First-principles data

TASK run on missing O atom near the interface of SiO2 on a relaxed Si0.25Ge0.75(001) substrate, 1.6 Å from interface 2 in a-SiO2, coordinated by 2 Si (remark: one site in one model; shallow levels aren't counted) finished: q (E_VBM ≤ E_F ≤ E_CBM, Si0.25Ge0.75) = 0.00 e